wurtzite ZnO alloyed with Li and Sc at 8.33% and 8.33% of the cation sites, respectively, cell relaxed to zero stress, single Zn40Li4Sc4O48 SQS, all units switched together via the layered hexagonal phase / HSE06 on r²SCAN+rVV10 geometries (remark: not checked against measurements) / switching barrier 67.6 meV per formula unit
wurtzite AlN with Zn on 16.7% of the cation sites and Ge on 16.7% of the cation sites, stress-free, one quasi-random Al32Zn8Ge8N48 cell, lowest unconstrained path found for polarization reversal in 48 formula units / LDA (remark: not checked against measurements) / switching barrier 89.0 meV per formula unit